Simulation summary

DFT (r2SCAN) gives Sc2ZrS4 (space group C2/m) a ρ of 3.68 g/cm3, an energy relative to the most stable decomposition products of 30 meV atom⁻¹, a cohesive energy Ec of 5.72 eV atom⁻¹ and a total density of states (TDOS) at EF of 0.33 per eV per atom. DFT (r2SCAN) predicts that Sc2Cr3Si4 (space group Pnma) has a ρ of 4.52 g/cm3, an energy relative to the most stable decomposition products of 11 meV atom⁻¹, a cohesive energy Ec of 4.65 eV atom⁻¹ and a total density of states (TDOS) at EF of 0.41 per eV per atom. r2SCAN+rVV10 predicts that Tl3PS4 (space group R3m) has a ρ of 6.35 g/cm3 and a cohesive energy Ec of 3.36 eV atom⁻¹. Measurements on Tl3PS4 (K3PS4 type, Pnma) find a density of 6.04 g/cm³ (X-ray density, X-ray diffraction). DFT (r2SCAN) gives HfAu2 (space group I4/mmm) a ρ of 17.27 g/cm3, a cohesive energy Ec of 5.00 eV atom⁻¹ and a total density of states (TDOS) at EF of 0.365 per eV per atom.